Computed values

Crystal; Space group; Case; Method; Remark; Result
Ga3Fe3Mn2; No. 47; neutral C in an interstitial position, 32 atoms per supercell; r2SCAN+rVV10; doubtful; cell spin magnetic moment 51.44 μB
LiO3 (100) surface; No. 44; 8.2 Å thick film; r2SCAN+rVV10; -; work function Φ 5.4 eV
Cu3N; No. 221; Ir dopant on a Cu site, site fraction 1/24; optB86b-vdW; doubtful: it includes the strain energy of another functional's geometry; substitutional energy 1.8 eV
Sn2InAg7; No. 12; -; r2SCAN meta-GGA; -; "average distance from Sn to its 12 nearest neighbors 3.042 Å; average distance from In to its 12 nearest neighbors 2.978 Å"
Nb3Au; Pm-3n; -; GAM; -; near-Fermi-level density of states (DOS, window half-width ≈ 0.4 eV) 1.218 states/eV per atom
HNiOCl (010) surface; No. 160; 9.7 Å thick film; DFT (PBEsol); -; conduction band minimum below the vacuum level 5.6 eV
Al7Cu2Ag5; No. 187; -; SCAN; -; near-Fermi-level density of states (DOS, window half-width ≈ 0.4 eV) 0.255 states/eV per atom
Rh3Sc2Y; No. 123; neutral Sc on the Y site, 24-atom supercell, elemental reference states; r2SCAN meta-GGA; -; defect formation energy -0.4 eV
YCaS2; No. 166; Pb dopant on a Ca site, site fraction 1/7; DFT (PBEsol); -; near-Fermi-level density of states (DOS, window half-width ≈ 0.4 eV) 0.349 states/eV per atom
Zn3Cs2S4; No. 72; neutral Zn vacancy (site 1 of 2), 36-atom supercell, elemental reference states; SevenNet-l3i5 (machine-learned potential); -; defect formation energy 2.4 eV
TiS2; No. 141; Gd dopant on a Ti site, site fraction 1/8; DFT (PBEsol); doubtful; "cell spin magnetic moment 6.736 μB; largest atomic spin magnetic moment 6.829 μB"
WTaGe2Si2 (110) surface; No. 123; 6.9 Å thick film; SevenNet-l3i5 (machine-learned potential); -; γ_surf 1.3 J/m2
AuKBr3 (100) surface; No. 12; 10.8 Å thick film; optB88-vdW; -; E_vac − E_VBM 5.7 eV
NbSc2LiN4; No. 42; neutral Sc on the Li site, 32 atoms per supercell; r2SCAN+D3(BJ)-ATM; -; calculated gap between the highest occupied and lowest unoccupied levels 0.000 eV
Sc2Ge2Se5; Cm; (010) surface, 8.2 Å film; DFT-LDA; doubtful: it includes the strain energy of another functional's geometry; γ_surf 0.5 J/m2
Sc2Co2Zn; Immm; (100) surface, 11.8 Å film; MGGAC; -; near-Fermi-level density of states (DOS, window half-width ≈ 0.2 eV) 0.692 states/eV per atom